DFT results

## As in place of Si at the interface of C54-TiSi2(311) on Si(111), 1.3×10¹⁴ per cm²
r²SCAN results
remark: an idealized interface; this method failed its lab check
change in n-type Schottky barrier height (doped − undoped): 0.00 eV

## crystalline TaTc/a-Al2O3 stack
r²SCAN results
remark: a learned potential made the glass; this method failed its lab check
effective work function: 4.229 eV

## ErSi/Si(100), with Ti segregated at the interface
r²SCAN with HSE06 band edges results
remark: this method failed its lab check; 4f levels left out
n-type Schottky barrier height: 0.38 eV
p-type Schottky barrier height: 0.74 eV

## Au(001) on PdCoO2(01−12) (delafossite structure)
r²SCAN+rVV10 results
work of separation W_sep: 1.56 J/m2
work of adhesion (capped at twice the metal surface energy): 1.56 J/m2
contact angle: 83 °
interlayer distance at the interface: 1.95 Å

## Ru5Si3(010)/LaOCl(001) interface
r²SCAN+rVV10 results
minimum interfacial distance: 2.48 Å
potential step due to the interface dipole: 0.68 eV

## NiSi/Si(100), with N segregated at the interface
r²SCAN results
interfacial energy: 1.13 J/m2

## Ga0.625In0.375As/AlSb0.625As0.375 heterojunction, pseudomorphic on InP(001)
HSE06 + spin-orbit coupling results
conduction band offset ΔE_c (positive if lower in Ga0.625In0.375As): 0.881 eV
valence band offset ΔE_v (positive if lower in AlSb0.625As0.375): -0.069 eV
computed band gap E_g of Ga0.625In0.375As: 0.602 eV
computed band gap E_g of AlSb0.625As0.375: 1.414 eV

## β-Ga1.75Al0.25O3/β-Ga0.75Al1.25O3 heterojunction, pseudomorphic on β-Ga0.75Al1.25O3(001)
a dielectric-dependent hybrid + spin-orbit coupling results
conduction band offset ΔE_c (positive if lower in β-Ga1.75Al0.25O3): 1.034 eV
computed band gap E_g of β-Ga1.75Al0.25O3: 5.494 eV
computed band gap E_g of β-Ga0.75Al1.25O3: 6.701 eV

## Cd(0001) on PdCoO2(01−12) (delafossite structure)
r²SCAN+rVV10 results
interlayer distance at the interface: 2.00 Å

## MgIn/AlGaN2(0001)
r²SCAN results
interfacial energy: 0.67 J/m2

## Pd2B/AlSb(001)
r²SCAN with HSE06 band edges results
remark: this method failed its lab check
n-type Schottky barrier height: 0.96 eV
p-type Schottky barrier height: 0.61 eV

## Zn3Hf on amorphous HfO2
r²SCAN results
remark: a learned potential made the glass; this method failed a lab check: effective work function on HfO₂
effective work function: 3.692 eV